When Nb₄Pd (space group #12) is calculated with r2SCAN meta-GGA, the plasma frequency is 4.59 eV, the rms Fermi velocity is 3.98 ×10⁵ m/s, the resistivity times mean free path is 10.2 ×10⁻¹⁶ Ω m², the lowest plasma frequency is 4.07 eV, the highest plasma frequency is 4.93 eV and the resistivity times mean free path along best axis is 9.10 ×10⁻¹⁶ Ω m².
We ran r²SCAN+rVV10 on LaHoPdTe₃ (space group #11) and found that its plasma frequency is 0.45 eV, its rms Fermi velocity is 2.51 ×10⁵ m/s, its resistivity times mean free path is 649 ×10⁻¹⁶ Ω m², its lowest plasma frequency is 0.23 eV, its highest plasma frequency is 0.56 eV and its resistivity times mean free path along best axis is 420 ×10⁻¹⁶ Ω m².
We ran r2SCAN meta-GGA on Sc₅HfPd₆ (space group #71) and found that its plasma frequency is 5.75 eV, its rms Fermi velocity is 5.93 ×10⁵ m/s, its resistivity times mean free path is 9.28 ×10⁻¹⁶ Ω m², its lowest plasma frequency is 5.40 eV, its highest plasma frequency is 5.98 eV and its resistivity times mean free path along best axis is 8.60 ×10⁻¹⁶ Ω m².
When SrRu₂B₂ (space group #139) is calculated with r2SCAN meta-GGA, the plasma frequency is 2.50 eV, the rms Fermi velocity is 3.07 ×10⁵ m/s, the resistivity times mean free path is 26.6 ×10⁻¹⁶ Ω m², the lowest plasma frequency is 1.05 eV, the highest plasma frequency is 2.97 eV and the resistivity times mean free path along best axis is 19.5 ×10⁻¹⁶ Ω m².
When TaRh₅In₄ (space group #123) is calculated with r2SCAN meta-GGA, the plasma frequency is 4.43 eV, the rms Fermi velocity is 5.01 ×10⁵ m/s, the resistivity times mean free path is 14.5 ×10⁻¹⁶ Ω m², the lowest plasma frequency is 4.11 eV, the highest plasma frequency is 4.99 eV and the resistivity times mean free path along best axis is 13.4 ×10⁻¹⁶ Ω m².
We ran r2SCAN meta-GGA on Ti₄Co₂Zn₅ (space group #10) and found that its plasma frequency is 2.49 eV, its rms Fermi velocity is 2.48 ×10⁵ m/s, its resistivity times mean free path is 21.3 ×10⁻¹⁶ Ω m², its lowest plasma frequency is 1.95 eV, its highest plasma frequency is 3.08 eV and its resistivity times mean free path along best axis is 14.2 ×10⁻¹⁶ Ω m².
We ran r2SCAN meta-GGA on Ca₃Rh₂H (space group #15) and found that its plasma frequency is 2.37 eV, its rms Fermi velocity is 4.45 ×10⁵ m/s, its resistivity times mean free path is 40.6 ×10⁻¹⁶ Ω m², its lowest plasma frequency is 1.69 eV, its highest plasma frequency is 2.97 eV and its resistivity times mean free path along best axis is 24.8 ×10⁻¹⁶ Ω m².
When TiNi₁₄Al (space group #123) is calculated with r2SCAN meta-GGA, the plasma frequency is 3.37 eV, the rms Fermi velocity is 2.13 ×10⁵ m/s, the resistivity times mean free path is 13.1 ×10⁻¹⁶ Ω m², the lowest plasma frequency is 2.79 eV, the highest plasma frequency is 3.63 eV and the resistivity times mean free path along best axis is 12.1 ×10⁻¹⁶ Ω m².
When Li₂PaI₈ (space group #12) is calculated with r²SCAN+rVV10, the plasma frequency is 1.93 eV, the rms Fermi velocity is 5.77 ×10⁵ m/s, the resistivity times mean free path is 130 ×10⁻¹⁶ Ω m², the lowest plasma frequency is 0.08 eV, the highest plasma frequency is 3.34 eV and the resistivity times mean free path along best axis is 43.7 ×10⁻¹⁶ Ω m².
When Sc₁₂Ni₅Sn (space group #71) is calculated with r2SCAN meta-GGA, the plasma frequency is 1.69 eV, the rms Fermi velocity is 1.54 ×10⁵ m/s, the resistivity times mean free path is 30.0 ×10⁻¹⁶ Ω m², the lowest plasma frequency is 1.43 eV, the highest plasma frequency is 1.98 eV and the resistivity times mean free path along best axis is 25.1 ×10⁻¹⁶ Ω m².
When La₃Pd₂Sn₃ (space group #63) is calculated with r2SCAN meta-GGA, the plasma frequency is 2.25 eV, the rms Fermi velocity is 3.63 ×10⁵ m/s, the resistivity times mean free path is 38.0 ×10⁻¹⁶ Ω m², the lowest plasma frequency is 1.62 eV, the highest plasma frequency is 2.74 eV and the resistivity times mean free path along best axis is 28.6 ×10⁻¹⁶ Ω m².
When Rh₆Sn₅B₂ (space group #189) is calculated with r2SCAN meta-GGA, the plasma frequency is 3.36 eV, the rms Fermi velocity is 5.26 ×10⁵ m/s, the resistivity times mean free path is 24.5 ×10⁻¹⁶ Ω m², the lowest plasma frequency is 3.25 eV, the highest plasma frequency is 3.57 eV and the resistivity times mean free path along best axis is 23.5 ×10⁻¹⁶ Ω m².
We ran r2SCAN meta-GGA on SrMg4Pd2 (space group P42/mnm) and found that its plasma frequency is 5.14 eV, its rms Fermi velocity is 6.90 ×10⁵ m/s, its resistivity times mean free path is 14.0 ×10⁻¹⁶ Ω m², its lowest plasma frequency is 4.86 eV, its highest plasma frequency is 5.67 eV and its resistivity times mean free path along best axis is 11.8 ×10⁻¹⁶ Ω m².
When LaCu₂Sn₂ (space group #129) is calculated with r2SCAN meta-GGA, the plasma frequency is 4.22 eV, the rms Fermi velocity is 6.34 ×10⁵ m/s, the resistivity times mean free path is 18.6 ×10⁻¹⁶ Ω m², the lowest plasma frequency is 3.47 eV, the highest plasma frequency is 4.55 eV and the resistivity times mean free path along best axis is 16.1 ×10⁻¹⁶ Ω m².
We ran r2SCAN meta-GGA on Ag₅BiSe₅ (space group #12) and found that its plasma frequency is 3.16 eV, its rms Fermi velocity is 4.89 ×10⁵ m/s, its resistivity times mean free path is 25.2 ×10⁻¹⁶ Ω m², its lowest plasma frequency is 2.50 eV, its highest plasma frequency is 3.88 eV and its resistivity times mean free path along best axis is 16.4 ×10⁻¹⁶ Ω m².
When ScFe₄Zn (space group #216) is calculated with r2SCAN meta-GGA, the plasma frequency is 3.68 eV, the rms Fermi velocity is 4.18 ×10⁵ m/s, the resistivity times mean free path is 18.6 ×10⁻¹⁶ Ω m² and the spin polarisation of current is 64 %.
When ScAg3 (space group Pmmn) is calculated with r2SCAN meta-GGA, the plasma frequency is 4.52 eV, the rms Fermi velocity is 5.65 ×10⁵ m/s, the resistivity times mean free path is 14.5 ×10⁻¹⁶ Ω m², the lowest plasma frequency is 3.67 eV, the highest plasma frequency is 5.04 eV and the resistivity times mean free path along best axis is 11.7 ×10⁻¹⁶ Ω m².
We ran r2SCAN meta-GGA on Ca₄YMg₅ (space group #123) and found that its plasma frequency is 4.42 eV, its rms Fermi velocity is 5.53 ×10⁵ m/s, its resistivity times mean free path is 14.8 ×10⁻¹⁶ Ω m², its lowest plasma frequency is 4.16 eV, its highest plasma frequency is 4.55 eV and its resistivity times mean free path along best axis is 14.4 ×10⁻¹⁶ Ω m².
When Pt₂MnIn (space group #139) is calculated with r2SCAN meta-GGA, the plasma frequency is 6.04 eV, the rms Fermi velocity is 8.70 ×10⁵ m/s, the resistivity times mean free path is 12.8 ×10⁻¹⁶ Ω m², the lowest plasma frequency is 4.81 eV, the highest plasma frequency is 7.94 eV and the resistivity times mean free path along best axis is 6.98 ×10⁻¹⁶ Ω m².
We ran r2SCAN meta-GGA on Ta₅Fe₆Al (space group #71) and found that its plasma frequency is 2.57 eV, its rms Fermi velocity is 2.35 ×10⁵ m/s, its resistivity times mean free path is 18.9 ×10⁻¹⁶ Ω m², its lowest plasma frequency is 2.33 eV, its highest plasma frequency is 2.68 eV and its resistivity times mean free path along best axis is 17.4 ×10⁻¹⁶ Ω m².
We ran r2SCAN meta-GGA on Y₃RhGa₃Si₂ (space group #189) and found that its plasma frequency is 2.88 eV, its rms Fermi velocity is 5.24 ×10⁵ m/s, its resistivity times mean free path is 32.1 ×10⁻¹⁶ Ω m², its lowest plasma frequency is 2.72 eV, its highest plasma frequency is 3.18 eV and its resistivity times mean free path along best axis is 23.4 ×10⁻¹⁶ Ω m².
We ran r2SCAN meta-GGA on Ba₄InSn (space group #15) and found that its plasma frequency is 1.54 eV, its rms Fermi velocity is 3.67 ×10⁵ m/s, its resistivity times mean free path is 82.9 ×10⁻¹⁶ Ω m², its lowest plasma frequency is 0.91 eV, its highest plasma frequency is 2.23 eV and its resistivity times mean free path along best axis is 44.1 ×10⁻¹⁶ Ω m².
When V₂IrB₂ (space group #58) is calculated with r2SCAN meta-GGA, the plasma frequency is 3.42 eV, the rms Fermi velocity is 3.07 ×10⁵ m/s, the resistivity times mean free path is 13.8 ×10⁻¹⁶ Ω m², the lowest plasma frequency is 2.74 eV, the highest plasma frequency is 3.98 eV and the resistivity times mean free path along best axis is 9.83 ×10⁻¹⁶ Ω m².
When Y5Mg4Ru4 (space group I4/m) is calculated with r2SCAN meta-GGA, the plasma frequency is 2.78 eV, the rms Fermi velocity is 4.01 ×10⁵ m/s, the resistivity times mean free path is 26.2 ×10⁻¹⁶ Ω m², the lowest plasma frequency is 2.51 eV, the highest plasma frequency is 3.25 eV and the resistivity times mean free path along best axis is 19.8 ×10⁻¹⁶ Ω m².
We ran r2SCAN meta-GGA on Sc₄TiCo₅ (space group #123) and found that its plasma frequency is 4.08 eV, its rms Fermi velocity is 5.21 ×10⁵ m/s, its resistivity times mean free path is 16.3 ×10⁻¹⁶ Ω m², its lowest plasma frequency is 3.51 eV, its highest plasma frequency is 4.34 eV and its resistivity times mean free path along best axis is 14.5 ×10⁻¹⁶ Ω m².
When LaAgAl₂Si (space group #107) is calculated with r2SCAN meta-GGA, the plasma frequency is 3.26 eV, the rms Fermi velocity is 4.96 ×10⁵ m/s, the resistivity times mean free path is 25.1 ×10⁻¹⁶ Ω m², the lowest plasma frequency is 2.31 eV, the highest plasma frequency is 3.65 eV and the resistivity times mean free path along best axis is 21.2 ×10⁻¹⁶ Ω m².
When Mg₂AuGa₂ (space group #12) is calculated with r2SCAN meta-GGA, the plasma frequency is 5.92 eV, the rms Fermi velocity is 9.40 ×10⁵ m/s, the resistivity times mean free path is 14.2 ×10⁻¹⁶ Ω m², the lowest plasma frequency is 4.77 eV, the highest plasma frequency is 7.32 eV and the resistivity times mean free path along best axis is 10.1 ×10⁻¹⁶ Ω m².
When Ca₂FePt₄Ge₃ (space group #115) is calculated with r2SCAN meta-GGA, the plasma frequency is 3.50 eV, the rms Fermi velocity is 3.84 ×10⁵ m/s, the resistivity times mean free path is 18.1 ×10⁻¹⁶ Ω m², the lowest plasma frequency is 2.63 eV, the highest plasma frequency is 3.86 eV and the resistivity times mean free path along best axis is 14.5 ×10⁻¹⁶ Ω m².
When BaRuIn₂Ga (space group #123) is calculated with r2SCAN meta-GGA, the plasma frequency is 2.76 eV, the rms Fermi velocity is 3.25 ×10⁵ m/s, the resistivity times mean free path is 23.4 ×10⁻¹⁶ Ω m², the lowest plasma frequency is 2.50 eV, the highest plasma frequency is 3.21 eV and the resistivity times mean free path along best axis is 18.3 ×10⁻¹⁶ Ω m².
We ran r2SCAN meta-GGA on Sr₄Ca₃Sn₃N₂ (space group #65) and found that its plasma frequency is 1.54 eV, its rms Fermi velocity is 4.83 ×10⁵ m/s, its resistivity times mean free path is 106 ×10⁻¹⁶ Ω m², its lowest plasma frequency is 0.58 eV, its highest plasma frequency is 2.05 eV and its resistivity times mean free path along best axis is 60.5 ×10⁻¹⁶ Ω m².
When SrNi₂Si₃ (space group #63) is calculated with r2SCAN meta-GGA, the plasma frequency is 2.24 eV, the rms Fermi velocity is 3.87 ×10⁵ m/s, the resistivity times mean free path is 40.9 ×10⁻¹⁶ Ω m², the lowest plasma frequency is 1.72 eV, the highest plasma frequency is 2.59 eV and the resistivity times mean free path along best axis is 30.6 ×10⁻¹⁶ Ω m².
When MgRh₂P (space group #63) is calculated with r2SCAN meta-GGA, the plasma frequency is 4.01 eV, the rms Fermi velocity is 4.78 ×10⁵ m/s, the resistivity times mean free path is 16.1 ×10⁻¹⁶ Ω m², the lowest plasma frequency is 2.99 eV, the highest plasma frequency is 4.75 eV and the resistivity times mean free path along best axis is 11.7 ×10⁻¹⁶ Ω m².